Simulation summary

r²SCAN on HSE06 geometries predicts that Ga incorporated on the In sublattice neighboring N incorporated on the O sublattice in bixbyite In$_{2}$O$_{3}$ in Ia-3, no. 206 (charge +3, spin 1, on the In site with 6 O at a mean 2.19 Å, about C1 symmetry, nucleus: In with 5 O at 2.08 to 2.17 Å, 2.9 Å from the atom with the most spin) (remark: the ground state is unsure; the isotropic part lacks core polarization) has a ¹¹⁵In isotropic hyperfine constant of -22.0 MHz and an anisotropic ¹¹⁵In hyperfine interaction constant b (A∥ = a + 2b) of 2.26 MHz.
r²SCAN+rVV10//rev-vdW-DF2 predicts that Al(CH3CH(CH2)CH3)2(EtCp) adsorbed on Al-terminated Ni2Al3(10-11) (remark: the same calculation in rev-vdW-DF2 missed its lab check; an adsorbate's ring lies on the surface, and has nearly left its metal) has an E$_{ad}$ (negative = bound) of -2.24 eV and a formation energy relative to Al(s), CH$_{4}$(g) and H$_{2}$(g) of 11.31 eV.
r²SCAN on HSE06 geometries gives B incorporated on the Al sublattice neighboring O incorporated on the N sublattice in AlN (charge 0, spin 1/2, about Cs symmetry, nucleus: B with 3 N at 1.59 to 1.60 Å and 1 Al at 2.46 Å, part of the defect and with the most spin) a C$_{Q}$(¹¹B) of 0.00 MHz and a net unpaired spin inside the atomic Voronoi polyhedron of 0.492 electrons.
HISS gives a V_N–H complex near the SiO$_{2}$/polar GaN interface (depth 1.3 Å in the GaN, Ga-polar (0001) face against SiO$_{2}$, interface 1) (remark: one site in one model; a metastable level in HSE06; includes a wider rearrangement of the stack; its depth differs with its charge; the same calculation in HSE06 missed its lab check) a defect transition level (+2/+1) above E$_{V}$ of GaN of 3.20 eV and a defect transition level (+1/0) above E$_{V}$ of GaN of 1.77 eV.
r²SCAN+rVV10 predicts that a complex of substitutional Si_B and a neighboring H adatom in an isolated h-BN monolayer (remark: the carrier is lower when delocalised; the conduction band edge is a weakly bound state; such values missed their lab check) has a donor ionization energy (0/+1) of 6.89 eV.
ωB97M-V//ωB97X-D3(BJ) predicts that gaseous NbF5(PMe3) (name: pentafluoro(trimethylphosphine)niobium) (remark: not checked against measurements) has a vertical ionisation energy (VIE) of 10.14 eV, an adiabatic IP (cation fragments into a weakly bound complex) of 8.62 eV, a vertical electron affinity EA_v of 0.68 eV, an adiabatic electron affinity (EA_a) of 1.47 eV and a vertical photodetachment energy of the anion of 2.10 eV.
r²SCAN + transition-state theory gives interstitial oxygen in amorphous indium gallium zinc oxide (In:Ga:Zn = 1:4:1) (average over sites) (remark: a learned potential made the glass; not checked against measurements; it may sooner change its charge at some sites; a lower hop is often missed; leaves out hops that are too fast for the theory, which lowers the mean) a log10 Γ for the lowest-barrier hop of the extra oxide ion, Γ in s⁻¹, q = -2, 100 °C of 1.1, a log10 Γ for the lowest-barrier hop of the extra oxide ion, Γ in s⁻¹, q = -2, 250 °C of 4.5 and a log10 Γ for the lowest-barrier hop of the extra oxide ion, Γ in s⁻¹, q = -2, 400 °C of 6.3.
r²SCAN+rVV10//rev-vdW-DF2 gives TiCl4 adsorbed on Al-terminated γ-TiAl(110) precovered with 3.7 CH3CH(CH2)CH3 per nm² (surface cell area 1.37 nm²) (remark: the same calculation in rev-vdW-DF2 missed its lab check on clean surfaces; the layer rearranges into a higher form than its reference, and a lower one may exist; may include a further rebuilding of the surface; the slab's lower magnetic state isn't used) an E$_{ad}$ (negative = bound) of -0.89 eV and a ΔE$_{ads}$ relative to the clean surface (positive = weaker adsorption) of 1.74 eV.